First-principles data

We ran r²SCAN on the (101) surface of BiGa15Te8Se32 (I-4) and found that its surface energy is 0.28 J m-2.